DFT results

[r2SCAN+U] Al3CrO6 [R-3c]: rigidity modulus = 154.1 GPa, Young modulus = 384 GPa
[r2SCAN] W3ReB4 [Amm2]: rigidity modulus = 187 GPa, Young modulus = 479 GPa
[r2SCAN] Ta3VC4 [Pm-3m]: rigidity modulus = 232 GPa, Young modulus = 560 GPa
[r2SCAN+rVV10] Tl2TeCl6 [P2_1/c]: rigidity modulus = 6 GPa, Young modulus = 17 GPa
[r2SCAN+rVV10] TlPb2SbO4 [Pmm2]: rigidity modulus = 16 GPa, Young modulus = 41 GPa
[r2SCAN+rVV10] LaPtAu [C2/m]: rigidity modulus = 23 GPa, Young modulus = 63 GPa
[r2SCAN] hieratite (potassium hexafluorosilicate): rigidity modulus = 12 GPa, Young modulus = 31 GPa
[r2SCAN] LaVO4 (lanthanum vanadate) [P3_121]: rigidity modulus = 33 GPa, Young modulus = 77 GPa
[PBE] Ti6RhIr [P2/m], no spin: rigidity modulus = 18 GPa, Young modulus = 53 GPa
[r2SCAN] VCrB2 [Amm2]: rigidity modulus = 236.9 GPa, Young modulus = 564 GPa
[r2SCAN] LuPS [Pnma]: rigidity modulus = 69 GPa, Young modulus = 168 GPa
[r2SCAN+rVV10] PbCu2O2 [C2/c]: rigidity modulus = 20 GPa, Young modulus = 55 GPa